{"formula": "XeF₂ adsorption on fluorinated rutile-phase SnO₂(110) (4.7 F_t and 4.7 F_br per nm²)", "case": "coverage 0.78 × 10¹⁴ cm⁻², molecular state", "xc": "RPBE-D3//r²SCAN+rVV10", "remark": "not checked against measurements; depends on the slab's thickness", "adsorption energy (negative if bound) [eV]": -0.24}
{"formula": "polar orthorhombic (Pca21) ZrO₂ with Be on 3.12% of the cation sites and compensating vacancies on 1.56% of the O sites", "case": "(111) film, +2% biaxial strain, Zr₃₁BeO₆₃ SQS cell, homogeneous polarization switching via Pbcm with O crossing the cation planes", "xc": "HSE06 on r²SCAN+rVV10 geometries", "remark": "not checked against measurements", "energy barrier for polarization reversal [meV per formula unit]": 202.7}
{"formula": "WHCl₄ + SiH₄ → WH₂Cl₃ + SiH₃Cl ligand-exchange transition state in the gas phase", "case": "on the S = 1/2 spin surface", "xc": "ωB97X-V", "W-Cl distance (breaking bond) [Å]": 2.48, "Mayer bond index of the breaking W···Cl bond": 0.59, "Si-H distance (breaking bond) [Å]": 1.80, "Mayer bond index of the breaking Si···H bond": 0.33, "forming W–H bond length [Å]": 1.74, "MBO of the forming W–H bond": 0.58}
{"formula": "gas-phase ligand exchange Rh(Me-amd)(CO)2 + SiH2Cl2 → RhCl(CO)2 + SiH2ClN(C(CH3)(NCH3))(CH3)", "case": "Me-amd: N,N'-dimethylacetamidinate", "xc": "transition-state theory with Eckart tunneling on r²SCAN-D4//ωB97X-D3(BJ)", "remark": "not checked against measurements; a lower saddle may exist", "log₁₀[k∞(100 °C)/(cm³ molec⁻¹ s⁻¹)]": -21.4, "log₁₀[k∞(200 °C)/(cm³ molec⁻¹ s⁻¹)]": -20.3, "log₁₀[k∞(300 °C)/(cm³ molec⁻¹ s⁻¹)]": -19.6, "log₁₀[k∞(400 °C)/(cm³ molec⁻¹ s⁻¹)]": -19.1}
{"formula": "In2O3 (Ia-3) with B on 3.12% of the In sites (9.5×10²⁰ cm⁻³)", "case": "periodic array of neutral dopants, site beside 6 O, at the undoped r2SCAN lattice, site symmetry 1, no spin-orbit coupling", "xc": "LAK on r²SCAN geometries", "remark": "not checked against measurements; another form is close in energy, and other methods may prefer it", "conduction-band velocity normalised to the undoped value, after correction for supercell folding, at the energy to which one electron per dopant would fill the band": 0.97, "spectral weight of the unfolded conduction band at the level corresponding to one electron per dopant [%]": 92, "contribution of boron orbitals to the conduction band at the hypothetical Fermi surface for one electron per dopant [%]": 0.3, "pre-doping CB weight on the replaced atom at EF for 1 e⁻ per dopant [%]": 1.7}
{"formula": "4H-SiC", "case": "C-on-Si antisite defect next to a native C interstitial, 4H polytype, charge +1, spin 1/2, on the quasi-cubic site of Si, about Cs symmetry, nucleus: C with 4 Si at 1.88 to 1.89 Å, 4.24 Å from the atom with the most spin, mean of 2 alike", "xc": "r²SCAN on HSE06 geometries", "∫(ρ↑ − ρ↓) dV over the atom's Voronoi cell [electrons]": 0.014}
{"formula": "InAlP₂ (space group P-4m2) in which Mg replaces 3.12% of the In atoms (3.4×10²⁰ cm⁻³)", "case": "atomically ordered alloy, neutral dopants on a regular lattice, r2SCAN cell of the dopant-free crystal, SOC off", "xc": "LAK on r²SCAN geometries", "remark": "not checked against measurements", "energy of the conduction valley at 0.21 along Γ→Z above the CBM, undoped host [eV]": 0.137, "change on doping of the conduction-band valley energy at 0.21 from Γ to Z relative to EC [eV]": -0.006, "undoped-host energy of the conduction-band valley at R measured from the conduction band minimum [eV]": 0.323, "change on doping of the conduction-band valley energy at R relative to EC [eV]": 0.001}
{"formula": "bare W(110)", "case": "ordered monolayer of the carboxylic acid C13H10O2 (R-COOH → RCOO* + ½ H2, R = biphenyl-4-yl)", "xc": "optB88-vdW on rev-vdW-DF2 geometries", "remark": "not checked against measurements; a small difference, which magnifies errors; at one density or more, a carboxylate has bent over, and binds through its carbon too", "ΔE per added molecule (3.54 → 4.04 molecules/nm², ΔE < 0 favorable) [eV]": -3.4}
{"formula": "monoclinic HfO2", "sg": "P21/c", "case": "C on O's site next to interstitial Cu, charge 0, spin 1/2, on the O site with 4 Hf at a mean 2.20 Å, about C1 symmetry", "xc": "DD-PBE0 on HSE06 geometries", "integrated spin density summed over all C sites [electrons]": 0.61, "integrated spin density summed over all Cu sites [electrons]": 0.11, "integrated spin density summed over all Hf sites [electrons]": 0.10, "integrated spin density summed over all O sites [electrons]": 0.17}
{"formula": "single added water, H₂O or 2OH, in amorphous Ga–Zn–O (Ga:Zn = 1:2 at.)", "case": "charge 0, as two hydroxyls, with O bonded to Zn at 1.98 Å, Zn at 2.00 Å, Zn at 2.11 Å, and O bonded to Zn at 1.89 Å, Zn at 1.94 Å, Zn at 2.22 Å", "xc": "DFT (r2SCAN)", "remark": "a learned potential made the glass", "highest local vibrational mode frequency of the defect (harmonic, frozen host) [cm⁻¹]": 3690, "avg. Bader charge per atom of that O [e]": -1.27}
{"formula": "dissociation step H₂(a) → 2 H(a) over Mo(110) with an adlayer of 12.5 NH per nm²", "case": "surface cell area 1.12 nm²", "xc": "optB88-vdW//rev-vdW-DF2", "remark": "the same calculation in rev-vdW-DF2 missed its lab check on clean surfaces' barriers", "activation barrier relative to the adsorbed reactant [eV]": 0.15, "reverse barrier height, Eb,rev, from products at infinite separation on the surface [eV]": 0.73, "apparent activation energy relative to the gas-phase reactant [eV]": 0.02}
{"formula": "the reaction 2 CoCp(CO)2(g) + 9 AlH3(N(CH3)3)(g) → Co2Al9(s) + 9 N(CH3)3(g) + 2 CH3CHCH2(g) + 2 C2H4(g) + 4 CO(g) + 17/2 H2(g)", "xc": "rev-vdW-DF2", "remark": "this method missed its lab check, putting depositions too far uphill", "reaction energy (electronic) [eV]": -1.64, "reaction Gibbs energy at 200 °C with all gaseous species at partial pressures of 1 bar [eV]": -10.60, "reaction Gibbs energy at 300 °C with all gaseous species at partial pressures of 1 bar [eV]": -12.47, "reaction Gibbs energy at 400 °C with all gaseous species at partial pressures of 1 bar [eV]": -14.33}
{"formula": "ZrHfO₄", "sg": "P-1, triclinic", "case": "Ca replacing Zr, ordered alloy", "xc": "DD-RSH-CAM", "r_min(Ca–O), charge state q = -2 [Å]": 2.20, "Ca dopant offset from the lattice site at q = -2 [Å]": 0.06}
{"formula": "bare TiC(100)", "case": "ordered monolayer of the thiol C4H10S (R-SH → RS* + ½ H2, R = butyl), 3.57 molecules per nm², 1 per cell", "xc": "rev-vdW-DF2", "remark": "this kind of calculation missed its lab check", "ML thickness (top atom of uncoated substrate to top atom of film, leaving out H) [Å]": 4.4}
{"formula": "polar orthorhombic (Pca21) Hf0.25Zr0.75O2 with Ca on 6.25% of the cation sites and compensating vacancies on 3.12% of the O sites", "case": "stress-free, one quasi-random Zr23Hf7Ca2O62 cell", "xc": "DFT-LDA", "remark": "not checked against measurements", "lattice parameter a [Å]": 5.209, "b [Å]": 5.011, "cell parameter c [Å]": 5.064}
{"formula": "amorphous InGaZnO_x (In/Ga/Zn molar ratio 1/1/4)", "case": "In atom (bonded to 5 O; 3.97 Å from the defect) at an O vacancy holding one H (charge -1; as H on metal; the missing O was bonded to 1 Ga and 2 Zn; nearest metals Ga at 1.6 Å, Zn at 1.7 Å, Zn at 2.3 Å, Zn at 3.1 Å and Zn at 3.2 Å)", "xc": "LAK on r²SCAN geometries", "remark": "such values missed their lab check, which had only other elements; a learned potential made the glass; metals trap two of the electrons, and in HSE06 such forms are almost never as stable as charge +1; the sign means little, as η is near 1", "¹¹⁵In NMR quadrupolar coupling parameter C_Q [MHz]": -181}